RPBE//r2SCAN+rVV10 predicts that tris(acetylacetonato)ruthenium adsorbed on pristine Cu(111) (1.48 nm² cell) (remark: not checked against measurements; a lower, reacted state exists) has a molecular adsorption energy (negative if bound) of 2.64 eV.